DFT results

monoclinic AlGa2PAs2 [#8], biaxially strained by +1% in the (001) plane
functional: PBEsol
lattice constant a: 13.25 Å
lattice constant b: 3.995 Å
lattice constant c: 5.555 Å
density: 4.340 g/cm³
mean distance to the nearest neighbour: 2.401 Å
shortest distance from Ga to its first shell of neighbours: 2.362 Å

Fe2GeS2Se [Pc], -2.4% uniaxial strain along [001]
functional: PBEsol
lattice constant a: 5.690 Å
lattice constant b: 5.644 Å
lattice constant c: 5.574 Å
density: 6.531 g/cm³
mean distance to the nearest neighbour: 2.204 Å
shortest distance from S to its first shell of neighbours: 2.115 Å

hexagonal AlNiY3S7 [#173], biaxially strained by -2% in the (0001) plane
functional: PBE
remark: not the ground state
lattice constant a: 9.380 Å
density: 4.030 g/cm³
mean distance to the nearest neighbour: 2.420 Å

monoclinic Bi3Sb [#8], uniaxial strain ∥ [100]: +0.75%
functional: PBE
lattice constant a: 8.479 Å
lattice constant b: 4.530 Å
lattice constant c: 7.840 Å
density: 8.681 g/cm³
mean distance to the nearest neighbour: 3.048 Å
shortest distance from Sb to its first shell of neighbours: 3.030 Å

Ni2OF2 [P42/nmc]
functional: PBE+U
lattice constant a: 7.976 Å
lattice constant c: 5.485 Å

CsO3Cl [Pnma], +2.4% biaxial strain in the (001) plane
functional: r²SCAN
lattice constant a: 14.38 Å
lattice constant b: 6.159 Å
lattice constant c: 5.071 Å
density: 3.201 g/cm³
mean distance to the nearest neighbour: 1.820 Å
shortest distance from Cs to its first shell of neighbours: 3.144 Å
expt.: unstrained CsO3Cl (R3m): density = 3.568 g/cm³

Sr3HfTi2O9 [P4/mmm], +2% biaxial strain in the (001) plane
functional: PBE
lattice constant a: 4.109 Å
lattice constant c: 11.86 Å
density: 5.648 g/cm³
mean distance to the nearest neighbour: 2.156 Å
shortest distance from O to its first shell of neighbours: 1.910 Å
longest distance from O to its first shell of neighbours: 2.089 Å

cubic GeTe
functional: PBEsol
lattice constant a: 5.904 Å
density: 6.463 g/cm³
mean distance to the nearest neighbour: 2.952 Å
expt.: a = 6.012 Å (β, cubic), density = 6.16 g/cm³ (cubic, 298 K)

normal spinel Ga2MgO4
functional: PBE
lattice constant a: 8.457 Å
density: 5.002 g/cm³
mean distance to the nearest neighbour: 2.001 Å
shortest distance from Ga to its first shell of neighbours: 2.026 Å
longest distance from Ga to its first shell of neighbours: 2.026 Å
expt.: a = 8.28 Å (spinel, polycrystal), density = 5.317 g/cm³ (spinel, single crystal, X-ray density)

cubic ZnS
functional: PBE
lattice constant a: 5.435 Å
density: 4.032 g/cm³
mean distance to the nearest neighbour: 2.353 Å
shortest distance from S to its first shell of neighbours: 2.353 Å
longest distance from S to its first shell of neighbours: 2.353 Å
expt.: a = 5.43 Å (zinc blende), density = 4.1 g/cm³ (zinc blende, average for mineral)

orthorhombic ordered Ta0.5Nb0.5P [#44], uniaxial strain ∥ [010]: -1%
functional: PBEsol
lattice constant a: 3.318 Å
lattice constant b: 3.288 Å
lattice constant c: 11.33 Å
density: 9.025 g/cm³
mean distance to the nearest neighbour: 2.512 Å
shortest distance from P to its first shell of neighbours: 2.509 Å

monoclinic AlCrB3 [#8], biaxially strained by -1% in the (001) plane
functional: PBEsol
lattice constant a: 7.238 Å
lattice constant b: 2.910 Å
lattice constant c: 4.744 Å
density: 4.205 g/cm³
mean distance to the nearest neighbour: 1.929 Å
shortest distance from Al to its first shell of neighbours: 2.208 Å

orthorhombic ordered Sn0.25Ge0.25Si0.5O2 [#44], at 5 GPa
functional: PBEsol
lattice constant a: 6.112 Å
lattice constant b: 6.258 Å
lattice constant c: 5.739 Å
density: 5.681 g/cm³
mean distance to the nearest neighbour: 1.798 Å

monoclinic ordered SnS0.6Se1.4 [#8], biaxially strained by +1.6% in the (010) plane
functional: PBE+D3(BJ)
lattice constant a: 13.80 Å
lattice constant b: 3.768 Å
lattice constant c: 14.68 Å
density: 5.417 g/cm³
mean distance to the nearest neighbour: 2.670 Å
shortest distance from Sn to its first shell of neighbours: 2.603 Å

orthorhombic ordered NbW0.5Mo0.5 [#35], uniaxial strain ∥ [100]: +1.6%
functional: PBE
lattice constant a: 3.278 Å
lattice constant b: 4.558 Å
lattice constant c: 9.114 Å
density: 11.35 g/cm³
mean distance to the nearest neighbour: 2.758 Å
shortest distance from Mo to its first shell of neighbours: 2.715 Å

orthorhombic ScYO3 [#62]
functional: PBE
lattice constant a: 5.741 Å
lattice constant b: 7.994 Å
lattice constant c: 5.454 Å
density: 4.826 g/cm³
mean distance to the nearest neighbour: 2.131 Å
shortest distance from O to its first shell of neighbours: 2.092 Å
expt.: density = 4.931 g/cm³ (perovskite, from unit-cell volume)

InGaAl4N6 [P3m1], +2.4% biaxial strain in the (11-20) plane
functional: PBEsol
lattice constant a: 3.232 Å
lattice constant c: 15.94 Å
density: 4.421 g/cm³
mean distance to the nearest neighbour: 1.938 Å
shortest distance from Al to its first shell of neighbours: 1.902 Å
longest distance from Al to its first shell of neighbours: 1.960 Å

monoclinic ordered NiGe0.5Si0.5 [#11]
functional: PBEsol
lattice constant a: 5.181 Å
lattice constant b: 3.412 Å
lattice constant c: 5.642 Å
density: 7.264 g/cm³
mean distance to the nearest neighbour: 2.290 Å
β of the conventional cell: 90.08 °

Mn2SSe [P3m1]
functional: PBEsol
lattice constant a: 4.030 Å
lattice constant c: 13.06 Å
density: 3.995 g/cm³
mean distance to the nearest neighbour: 2.440 Å

trigonal ordered Mg0.5Zn0.5O [#156], biaxially strained by -1% in the (0001) plane
functional: LDA
lattice constant a: 3.195 Å
lattice constant c: 15.43 Å
density: 4.444 g/cm³
mean distance to the nearest neighbour: 1.944 Å
shortest distance from Zn to its first shell of neighbours: 1.946 Å
longest distance from Zn to its first shell of neighbours: 1.961 Å

Ti2TaNbCo8 [R3m], at 7.5 GPa
functional: PBEsol
lattice constant a: 4.631 Å
lattice constant c: 22.68 Å
density: 9.949 g/cm³
mean distance to the nearest neighbour: 2.419 Å
shortest distance from Co to its first shell of neighbours: 2.297 Å
longest distance from Co to its first shell of neighbours: 2.789 Å

rhombohedral Ga2InLuO6 [#146], biaxially strained by -0.8% in the (0001) plane
functional: PBEsol
lattice constant a: 5.205 Å
lattice constant c: 14.31 Å
density: 7.793 g/cm³
mean distance to the nearest neighbour: 1.983 Å
shortest distance from Lu to its first shell of neighbours: 2.122 Å
longest distance from Lu to its first shell of neighbours: 2.267 Å

B3 ZnO
functional: PBE+D3(BJ)
lattice constant a: 4.595 Å
density: 5.572 g/cm³
mean distance to the nearest neighbour: 1.990 Å
shortest distance from Zn to another atom: 1.990 Å
expt.: a = 4.47 Å (zinc-blende); ZnO (hexagonal, P63mc): density = 5606 kg/m³ (293 K)

monoclinic Ni2PdPtSi2Ge2 [#6]
functional: PBEsol
lattice constant a: 5.393 Å
lattice constant b: 3.498 Å
lattice constant c: 5.918 Å
density: 9.228 g/cm³
mean distance to the nearest neighbour: 2.351 Å
β of the conventional cell: 90.15 °